DFT results

Q: What does DFT (PBE) give for Ge4S5Se2Te (Cm, No. 8)?
A: The DOS near E_F (about ±0.4 eV) is 0.306 states/eV per atom.

Task: estimate the DFT (PBE) result for a sheet of TlGaSSe (remark: doubtful).
Answer: ionization potential 5.53 eV

Q: What does PET-OMat-S (machine-learned potential) give for CuCo3 (P-3m1, No. 164)?
A: The K_0 is 164 GPa.

Task: estimate the rev-vdW-DF2 result for MgPb2O3 (P4mm) (remark: doubtful).
Answer: conduction-band effective mass 0.49 m_e

Q: What does PW91 give for MgZnCu (Imma)?
A: The DOS near E_F (about ±0.2 eV) is 0.231 states/eV per atom.

Task: estimate the PBE+U result for MnFe2Cs5O6 (I-42d, No. 122).
Answer: highest spin magnetic moment among all atomic sites 4.320 Bohr magnetons

Task: estimate the DFT (PBEsol) result for NaSbOSe (R3m).
Answer: conduction-band effective mass 0.30 m_e

Task: estimate the DFT (PBE) result for Nb2CN (Imm2, No. 44) (+1.5% biaxial strain in the (001) plane, other dimensions held).
Answer: DOS near E_F (about ±0.2 eV) 0.550 states/eV per atom, average v_F 3.233 10⁵ m/s, E_strained − E_unstrained 11.13 meV/atom and average in-plane stress (tensile positive) 10.46 GPa

Q: What does SCAN give for C15 Ir2Sr (remark: doubtful: it includes the strain energy of another functional's geometry)?
A: The formation energy per atom is -0.28 eV atom⁻¹.

Q: What does DFT (PBEsol) give for Ta2ScLaO8 (Cm, No. 8) (+2% biaxial strain in the (001) plane, other dimensions held)?
A: The E_strained − E_unstrained is 8.354 meV/atom and the average in-plane stress (tensile positive) is 5.126 GPa.

Task: estimate the CHGNet 0.3.0+D3(BJ) (machine-learned potential) result for a sheet of MoTe2 (+1.6% uniaxial strain in its plane, at right angles to a shortest lattice vector) (remark: without LO-TO splitting).
Answer: top zone-centre optical mode 251 cm-1

Task: estimate the DFT-LDA result for TiSi3O8 (R3m, No. 160) (+1.12% shear strain between [0001] and [1-100]) (remark: doubtful: the differences between the cells may be largely numerical noise or rounding).
Answer: conduction-band effective mass 4.34 m_e